When a (110) slab of tetragonal Nb3W4Mo (P4mm) (6.7 Å slab) is calculated with r2SCAN, the surface energy is 3.08 J/m^2.
When Sb3AsN4O4 (P1) is calculated with HSE06 (remark: doubtful: it includes the strain energy of another functional's geometry), the ΔE_mix vs. Cc SbNO and Cc AsNO is -0.069 meV atom⁻¹.